silanol-terminated SiO2 (α-cristobalite, (101) face) with 4.9 single ≡Si–OH sites per nm², surface O atom (bonded to H and Si, and to Hf of the adsorbate; level with the adsorbate-free surface's top heavy atom) beside the adsorbed product of the step O-HfCl3* + MeOH → O-HfCl2(OMe)* + HCl (earlier: HfCl4 binds at O-H and loses Cl as HCl), at a coverage of 0.61/nm²; HSE06 ΔSCF on r2SCAN+rVV10 geometries (remark: its lab check passed, but had no case like this; the product may have lower forms); O 1s core-level binding energy (CLBE, from the surface's pre-adsorption vacuum level, aligned to one measured peak) 539.38 eV; ΔEB(O 1s) relative to the substrate line 1.43 eV